Computed values

Task: estimate the HSE06 hybrid DFT result for Pd on Si's site in α-quartz SiO2 (space group P3221) (net spin 2 μB at charge 0 and 1 μB at charge -1, in a metastable form at charge 0) (remark: a lower state was found; such values missed their lab check).
Answer: FWHM at 0 K of the luminescence from electron capture by a centre of charge 0 0.54 eV and luminescence band width at 0 K for capture of a hole by the defect with charge -1 0.54 eV

Q: What does HISS give for a tungsten dopant on a hafnium site (W_Hf) in monoclinic ordered Hf₀.₅Zr₀.₅O₂ (space group Pc, monoclinic) (net spin moment: 1 μB for charge +1, 2 μB for charge 0) (remark: such values missed their lab check)?
A: The FWHM at 0 K of the luminescence from electron capture by a centre of charge +1 is 0.59 eV.

Task: estimate the HSE06 hybrid DFT result for a germanium dopant on a nitrogen site (Ge_N) in GaN (gallium(III) nitride) (net spin moment: 1 μB for charge 0, 0 μB for charge -1) (remark: such values missed their lab check).
Answer: FWHM at 0 K of the luminescence from electron capture by a centre of charge 0 0.40 eV and luminescence band width at 0 K for capture of a hole by the defect with charge -1 0.38 eV

Q: What does HISS give for the fluorine–vacancy complex (F_O–V_O) in monoclinic hafnium dioxide (at O sites with 3 Hf neighbors (average 2.08 Å) and 3 Hf neighbors (average 2.08 Å), spin moment 1 μB in the +2 charge state and 0 μB in the +1 charge state, with the +1 charge state in a metastable structure) (remark: the pair isn't bound at some charges; such values missed their lab check)?
A: The FWHM at 0 K of the luminescence from electron capture by a centre of charge +2 is 0.48 eV.

Task: estimate the r2SCAN meta-GGA result for vanadium on a lattice site in Si (silicon) (net spin moment: 1 μB for charge 0, 2 μB for charge -1) (remark: the spin is unsure; such values missed their lab check).
Answer: FWHM at 0 K of the luminescence from electron capture by a centre of charge 0 0.07 eV

Task: estimate the HISS result for the iridium interstitial (Irᵢ) in β-silicon nitride (net spin moment: 2 μB for charge +1, 1 μB for charge 0) (remark: such values missed their lab check).
Answer: FWHM at 0 K of the luminescence from electron capture by a centre of charge +1 0.40 eV and luminescence band width at 0 K for capture of a hole by the defect with charge 0 0.48 eV

Q: What does DD-r²SCAN give for the rhodium interstitial (Rhᵢ) in alpha-aluminium oxide (total spin moment of 0 μB in the +3 charge state and 1 μB in the +2 charge state, with a metastable structure in the +2 charge state) (remark: such values missed their lab check)?
A: The FWHM at 0 K of the luminescence from electron capture by a centre of charge +3 is 0.88 eV and the luminescence band width at 0 K for capture of a hole by the defect with charge +2 is 0.81 eV.

Task: estimate the HISS result for an oxygen vacancy (V_O) in cubic indium sesquioxide (net spin moment: 0 μB for charge +2, 1 μB for charge +1) (remark: the host also self-traps holes; such values missed their lab check).
Answer: luminescence band width at 0 K for capture of a hole by the defect with charge +1 0.43 eV

Task: estimate the HISS result for Cd on Al's site in wurtzite AlN (space group P63mc) (net spin 2 μB at charge +1 and 1 μB at charge 0) (remark: such values missed their lab check).
Answer: FWHM at 0 K of the luminescence from electron capture by a centre of charge +1 0.50 eV

Q: What does DD-r²SCAN give for a vacancy of Si in 3C-SiC (space group F-43m) (net spin 2 μB at charge 0 and 3 μB at charge -1, in a metastable form at charge 0) (remark: may be a broken-symmetry spin state; such values missed their lab check)?
A: The FWHM at 0 K of the luminescence from electron capture by a centre of charge 0 is 0.32 eV and the luminescence band width at 0 K for capture of a hole by the defect with charge -1 is 0.32 eV.

Task: estimate the HISS result for an yttrium dopant on a lanthanum site (Y_La) in A-lanthanum(III) oxide (net spin moment: 1 μB for charge +1, 0 μB for charge 0) (remark: such values missed their lab check).
Answer: FWHM at 0 K of the luminescence from electron capture by a centre of charge +1 0.46 eV

Q: What does HSE06 hybrid DFT give for the carbon interstitial (Cᵢ) in zinc-blende Si₀.₅Ge₀.₅ (ordered compound, not a random alloy, M_tot(q = +1) = 1 μB, M_tot(q = 0) = 0 μB) (remark: such values missed their lab check)?
A: The FWHM at 0 K of the luminescence from electron capture by a centre of charge +1 is 0.13 eV and the luminescence band width at 0 K for capture of a hole by the defect with charge 0 is 0.12 eV.